CaNbO4 [P-1]; DFT-HSE06; static k value 10.7
Mg2Cd2TeSe3 [C2]; HSEsol; static k value 8.1
Na2Sb4O11 [R-3c, #167]; DFT-HSE06; static k value 14.1
BeZnSi2P4 [I-4, #82]; r2SCANh; static k value 10.1
garnet-type Ca3Zn3Te2O12; r2SCANh; static k value 9.8
chalcopyrite CuAlTe2; DFT-r2SCAN; static k value 10.1
pyrochlore La2Hf2O7 [Fd-3m, #227]; r2SCAN0; static k value 24.1 [measured: La2Hf2O7 (pyrochlore, Fd-3m): static permittivity = 22 (298 K, approximate, 25 nm epitaxial film on Si(001), high frequency, C-V accumulation capacitance)]
NaSmS2 [R-3m, #166]; HSEsol; static k value 13.2
Ga2TeSe2 [I4_1md, #109]; r2SCANh; static k value 8.5
SrZn2O3 [Immm, #71]; DFT-r2SCAN; static k value 21.4
La2W2O9 [P2_1/c, #14]; r2SCAN+U; static k value 27.9
Mn4O7 [P-1, #2]; r2SCAN, with HSE06's ε∞; static k value 15.1